With r²SCAN, from the optical spectrum, we obtain for SrOsO3 [Pm-3m] a conduction-electron plasma energy of 3.12 eV. Calculations on Nb₂BN [#63] with r²SCAN, from the optical spectrum yield a conduction-electron plasma energy of 4.80 eV. With r²SCAN, from the optical spectrum, we obtain for Li₂NiSn [#216] a conduction-electron plasma energy of 6.57 eV. With r²SCAN, from the optical spectrum, we obtain for CaNiAu2 [Cmcm] a conduction-electron plasma energy of 3.98 eV. Calculations on La₂MgCu₂ [#65] (wavelength: 633, thickness: 10) with r²SCAN, from the optical spectrum yield a conduction-electron plasma energy of 3.45 eV. Calculations on RbZr₃C₂O₂ [#194] (wavelength: 633, thickness: 10) with PBEsol, from the optical spectrum yield a conduction-electron plasma energy of 3.67 eV. With r²SCAN+rVV10, from the optical spectrum, we obtain for Na₈PdBi₇Sb₂ [#123] a conduction-electron plasma energy of 6.85 eV. Calculations on Nb₃B₄ [#71] with r²SCAN, from the optical spectrum yield a conduction-electron plasma energy of 5.84 eV. Calculations on ordered Mg₀.₂Zn₀.₈Ag [#12] with r²SCAN, from the optical spectrum yield a conduction-electron plasma energy of 5.18 eV. With r²SCAN, from the optical spectrum, we obtain for Pt₃Bi₄Te₂ [#157] a conduction-electron plasma energy of 4.88 eV. With r²SCAN, from the optical spectrum, we obtain for CaRh2P2 [I4/mmm] a conduction-electron plasma energy of 3.07 eV. With r²SCAN+rVV10, from the optical spectrum, we obtain for SrZrP₂ [#166] a conduction-electron plasma energy of 1.87 eV. Calculations on CsAu₄ [#69] with r²SCAN, from the optical spectrum yield a conduction-electron plasma energy of 5.52 eV. With r²SCAN+rVV10, from the optical spectrum, we obtain for YZnSi [#187] a conduction-electron plasma energy of 4.51 eV. Calculations on hexagonal titanium diboride (wavelength: 633, thickness: 10) with r²SCAN, from the optical spectrum yield a conduction-electron plasma energy of 3.73 eV. With r²SCAN, from the optical spectrum, we obtain for CaAu₆Ge₂ [#123] a conduction-electron plasma energy of 5.70 eV. With PBEsol, from the optical spectrum, we obtain for Zr₂CuP₂ [#194] (wavelength: 633, thickness: 10) a conduction-electron plasma energy of 4.70 eV. Calculations on Na₅CN₂ [#166] with r²SCAN, from the optical spectrum yield a conduction-electron plasma energy of 3.52 eV. Calculations on BaCaTl [#107] (wavelength: 532, thickness: 10) with PBEsol, from the optical spectrum yield a conduction-electron plasma energy of 3.47 eV. Calculations on MgPtAl [P4/nmm] with r²SCAN, from the optical spectrum yield a conduction-electron plasma energy of 6.50 eV. With r²SCAN, from the optical spectrum, we obtain for Li₃MgPt₂Ge₂ [#115] a conduction-electron plasma energy of 6.64 eV. Calculations on Ba₄NiAu [#26] (wavelength: 633, thickness: 10) with PBEsol, from the optical spectrum yield a conduction-electron plasma energy of 1.95 eV. Calculations on Mg₂AuAl₃ [#166] with r²SCAN, from the optical spectrum yield a conduction-electron plasma energy of 7.17 eV. With r²SCAN, from the optical spectrum, we obtain for CaGaAl [#62] (wavelength: 260, thickness: 10) a conduction-electron plasma energy of 2.88 eV. Calculations on CsPd₂P₂ [#139] (wavelength: 633, thickness: 10) with PBEsol, from the optical spectrum yield a conduction-electron plasma energy of 4.78 eV. With r²SCAN, from the optical spectrum, we obtain for InZrSe₂ [#164] a conduction-electron plasma energy of 3.71 eV. With PBEsol, from the optical spectrum, we obtain for MoNiP₈ [#163] (wavelength: 633, thickness: 10) a conduction-electron plasma energy of 1.61 eV. Calculations on SnNbS₂ [#166] (wavelength: 633, thickness: 10) with PBE, from the optical spectrum yield a conduction-electron plasma energy of 4.66 eV. With r²SCAN, from the optical spectrum, we obtain for Mg2Sb [F-43m] a conduction-electron plasma energy of 5.98 eV. Calculations on BaNb₃O₆ [#189] with r²SCAN+rVV10, from the optical spectrum yield a conduction-electron plasma energy of 1.91 eV. Calculations on Mg₂NiPd [#225] (wavelength: 633, thickness: 10) with PBEsol, from the optical spectrum yield a conduction-electron plasma energy of 6.62 eV. With r²SCAN+rVV10, from the optical spectrum, we obtain for Y₂SbO₂ [#164] a conduction-electron plasma energy of 4.05 eV.